Q: What does r2SCAN meta-GGA give for hexagonal Pt2Si (10-10) (22.5 Å thick) (remark: doubtful: the cells may differ in a second way, such as a distortion that only some of them made, so their differences needn't come from the stated change)?
A: The specific surface energy is 1.52 J m⁻².

Q: What does GGA-PBEsol give for monoclinic NiPt3Co2 (100) in C2/m (6.5 Å thick)?
A: The specific surface energy is 2.10 J m⁻².